DFT results

AlF3(10−10) with a TiN(001) overlayer by r²SCAN+rVV10 with HSE06 band edges -> Schottky barrier Φn 2.43 eV
a-Zr0.7Al0.3O1.59N0.18/GaN interface by r²SCAN with hybrid band edges (remark: a learned potential made the glass; this method failed a lab check: barrier for electrons) -> conduction band offset (CBO, the insulator relative to the semiconductor) 1.402 eV
HfC–SiGe(001) interface by r²SCAN with HSE06 band edges (remark: this method failed its lab check) -> Schottky barrier Φn 0.65 eV, Schottky barrier Φp 0.39 eV
marcasite-type NiSb2(010)/hexagonal WS2(0001) interface by r²SCAN+rVV10 with HSE06 band edges (remark: this method failed a lab check: a barrier's change between two metals on one substrate) -> Schottky barrier Φn 0.66 eV, Schottky barrier Φp 0.84 eV
V3Pd–GaN(10-10) interface by r²SCAN with HSE06 band edges (remark: this method failed its lab check) -> Schottky barrier Φn 0.77 eV, Schottky barrier Φp 2.38 eV
La2SiO5(−101) with a Be(0001) overlayer by r²SCAN+rVV10 with HSE06 band edges -> Schottky barrier Φn 3.19 eV
hexagonal ScB2(10-11)/trigonal Ag2BaS2(0001) interface by r²SCAN+rVV10 with HSE06 band edges (remark: this method failed a lab check: a barrier's change between two metals on one substrate) -> Schottky barrier Φn -0.03 eV, Schottky barrier Φp 2.01 eV
TiSi2(021) (Cmcm)/rhombohedral RbDyO2(10-14) interface by r²SCAN+rVV10 with HSE06 band edges (remark: this method failed a lab check: a barrier's change between two metals on one substrate; 4f levels left out) -> Schottky barrier Φn 1.30 eV, Schottky barrier Φp 3.73 eV
C49 ZrSi2(001)/trigonal Si3N4(10-10) interface by r²SCAN+rVV10 with HSE06 band edges (remark: this method failed a lab check: a barrier's change between two metals on one substrate) -> Schottky barrier Φn 4.18 eV, Schottky barrier Φp 1.96 eV
HfRh–InAlP2(001) interface by r²SCAN with HSE06 band edges (remark: this method failed its lab check) -> Schottky barrier Φn 0.83 eV, Schottky barrier Φp 1.41 eV
WO3(010) with an Ag(111) overlayer by r²SCAN+rVV10 with HSE06 band edges -> Schottky barrier Φn 0.13 eV
cubic Pd13Te3(100)/rock-salt LiF(100) interface by r²SCAN+rVV10 with HSE06 band edges (remark: this method failed a lab check: a barrier's change between two metals on one substrate) -> Schottky barrier Φn 6.41 eV, Schottky barrier Φp 5.44 eV
TaPt3–AlGaAs2(110) interface by r²SCAN with HSE06 band edges (remark: this method failed its lab check) -> Schottky barrier Φn 0.85 eV, Schottky barrier Φp 0.88 eV
Ni4B3–Cd2SeTe(001) interface by r²SCAN with HSE06 band edges (remark: this method failed its lab check) -> Schottky barrier Φn 0.03 eV, Schottky barrier Φp 1.07 eV
ScGe–F-terminated diamond(110) interface by r²SCAN with HSE06 band edges (remark: this method failed its lab check) -> Schottky barrier Φn 1.18 eV, Schottky barrier Φp 4.11 eV
a-Pr0.8B0.2O1.5/1L-WS2 interface by r²SCAN with hybrid band edges (remark: a learned potential made the glass; this method failed its lab check; 4f levels left out) -> conduction band offset (CBO, the insulator relative to the semiconductor) 3.317 eV, valence band offset (VBO, hole barrier) 0.06 eV